1. CaCu5-type LaCo5 [P6/mmm]: r2SCAN formation energy 0.04 eV/atom